DFT results

1. amorphous Ga-Zn-O with Ga:Zn = 1:5, Zn atom (bonded to 4 O; 3.26 Å from the defect) at an O vacancy holding one H (charge +1; as H on metal; the missing O was bonded to 5 Zn; nearest metals Zn at 1.9 Å, Zn at 2.3 Å, Zn at 2.3 Å, Zn at 2.4 Å and Zn at 2.7 Å): HSE06 on r²SCAN geometries (remark: such values missed their lab check; a learned potential made the glass) ⁶⁷Zn NQCC (C_Q) 30.0 MHz
2. aqueous Ti(OH)2F-OTi(OH)3 + HF2⁻ reaction (Ti–O cleavage, TiO2 cluster model), plus 3 explicit H2O, etchant conc. 1 M, route beginning with attachment of the incoming group to the metal: r²SCAN-D4/SMD//B3LYP-D4 (remark: this method missed its lab check; includes the metal's uptake of water; the metal may hold too few waters; forms with a further bridge, which can be much lower, were left out) Gibbs free energy of association of the separated reactants into the reactant complex at 25 °C -17.1 kJ mol⁻¹, relative Gibbs energy of TS1 (Ti-F formation, 25 °C, separated reactants taken as zero) -8.7 kJ mol⁻¹, Gibbs free energy at 25 °C of intermediate Int1 (after the metal binds a new ligand other than water, before bond cleavage) referenced to the infinitely separated reactants -56.8 kJ mol⁻¹, ΔG_TS2 relative to the free reactants (Ti-F bond forming, T = 25 °C) -33.3 kJ mol⁻¹
3. silicon (111) surface, initially bare with a (2×2) adatom and rest-atom structure, with 15.6 × 10¹⁴ Br atoms/cm² adsorbed, removal of one surface atom as SiBr2(g), periodic surface cell, 1.53 nm² in area: rev-vdW-DF2//r²SCAN+rVV10 (remark: not checked against measurements; a rebuilt layer, which a real surface needn't reach; an upper bound) removal energy of the most easily removed site found, with surface species providing any ligands 1.67 eV
4. 4H-SiC (space group P63mc), Al on Si's site next to Cl on C's site, 4H polytype, charge -1, spin 1/2, on the hexagonal site of C and the quasi-cubic site of Si, about C1 symmetry, nucleus: C with 4 Si at 1.88 to 1.89 Å, 4.39 Å from the atom with the most spin, mean of 2 alike: HSE06 principal ¹³C hyperfine coupling constant of smallest magnitude 23.1 MHz, intermediate-magnitude principal value of the ¹³C hyperfine tensor 23.1 MHz, ¹³C hyperfine tensor eigenvalue with the largest absolute value 26.9 MHz, core spin-polarisation contribution to the ¹³C Fermi contact term -0.76 MHz
5. amorphous In-Ga-O with In:Ga = 1:5, Ga atom (bonded to 5 O at 1.85 to 2.09 Å), pristine structure from quench run 3: LAK on r²SCAN geometries (remark: such values missed their lab check; a learned potential made the glass) ⁷¹Ga C_Q 14.8 MHz
6. (001)-oriented polar orthorhombic Hf0.5Zr0.5O2 (space group Pca2_1) between short-circuited nitrogen-terminated TiN(111) electrodes, 10 cation planes thick, ordered alloy, rock-salt TiN strained to fit the film, abrupt single-domain model, polarization counted from cubic fluorite, at the interface that the polarization points toward: r²SCAN+rVV10 (remark: not checked against measurements; an electrode reconstructed; the film reconstructed here) areal density of Hf(film)–Ti(electrode) contacts 11.4 per nm², closest Hf(film)···Ti(electrode) contact 3.24 angstrom, average Hf–Ti contact length (Hf in the film, Ti in the electrode) 3.55 angstrom
7. 2×2 In adatom structure of clean InN(0001), reaction GeH4(g) → GeH3* + H* (dissociative adsorption; GeH3 goes to the In rest atom and H to the In adatom) at an adatom and the nearest rest atom (bare In and bare In), slab model with a 1.30 nm² lateral cell: RPBE//r²SCAN+rVV10 (remark: not checked against measurements; its electronic state is in doubt; the path was followed in a higher electronic state; the surface has already gained unpaired spins) adsorption energy prior to reaction, negative for binding 0.09 eV
8. clean AlN(10-10) surface, O atom (in C12H10Co2O6; bonded to C, and to Al of the surface; O-C 1.28 Å, O-surface Al 1.88 Å; one of 3 alike) of reacted dicobalt hexacarbonyl tert-butylacetylene (rearranged), adsorption density 0.59 nm⁻²: HSE06 ΔSCF on r²SCAN+rVV10 geometries (remark: not checked against measurements; other products may be lower) core-level O 1s binding-energy shift (relative to O bonded to C in gaseous CCTBA) -2.50 eV
9. hydroxylated monoclinic HfO2(-111), with 2.3 terminal OH and 2.3 bridging OH per nm², N atom (in C10H24N3W; bonded to 2 C and W, and to Hf of the surface) of the adsorbed product of the step O-H* + W(NtBu)2(NMe2)2 → O-W(NtBu)2(NMe2)* + HNMe2, coverage 0.76 per nm²: PBEsol ΔSCF on r²SCAN+rVV10 geometries (remark: not checked against measurements; the product may have lower forms) N 1s XPS binding-energy shift relative to the N with 2 C neighbours and one W neighbour in gas-phase W(NtBu)2(NMe2)2 0.06 eV
10. pristine RuO2(110), ordered monolayer of the phosphonic acid C4H11O3P (R-PO(OH)2 → RPO3H* + H*, R = butyl, H* on a surface anion): rev-vdW-DF2 (remark: not checked against measurements; r2SCAN+rVV10's magnetism here may be an artefact; a small difference, which magnifies errors; at one density or more, not every molecule is bonded to the surface; at one density or more, a proton has passed between the heads, so the equation gives their average form; at one density or more, without spin, though the layer may be magnetic) grafting energy per additional molecule between grafting densities of 3.40 and 5.10 nm⁻² (negative = favourable) -1.4 eV
11. alpha-Al2O3 (space group R-3c), C on O's site next to a vacancy of O, net spin 1 μB at charge +1 and 0 μB at charge 0, in a metastable form at charge +1: HSE06 (+/0) donor level above the valence band 3.98 eV, (+/0) donor level below the conduction band 4.14 eV
12. O1 Zn1, Pt interstitial: r²SCAN with HSE06 band edges (remark: a lower state may be missing; spin-orbit coupling matters here, and is left out; less sure for a partly filled d or f shell; the host's gap may be too narrow) (2+/+) double donor level above the valence band 0.64 eV, (2+/+) double donor level below the conduction band 1.91 eV, (+/0) donor level above the valence band 1.53 eV, (+/0) donor level below the conduction band 1.01 eV